| compound | symmetry | functional | result |
|---|---|---|---|
| In₂Ag₄MgLa | #166 | r2SCAN meta-GGA | formation energy -0.26 eV/atom |
| Al₃Ni₂MnTi₃ | #189 | r2SCAN meta-GGA | logarithmic derivative of the magnetic moment with respect to volume 10.9; incompressibility K 143 GPa |
| RhPtIn2 | P4/mmm | r2SCAN meta-GGA | spectral width of the hyperbolic regime 0.00 eV; average interband ε₂ between 800 and 2500 nm 22 |
| SrCaGe3 | Cmcm | r2SCAN meta-GGA | interband part of Im ε(ω) at a photon energy of 0.5 eV 17; interband part of Im ε(ω) at a photon energy of 0.75 eV 19; interband part of Im ε(ω) at a photon energy of 1 eV 16; interband part of Im ε(ω) at a photon energy of 1.25 eV 18; interband part of Im ε(ω) at a photon energy of 1.5 eV 15; interband part of Im ε(ω) at a photon energy of 2 eV 18 |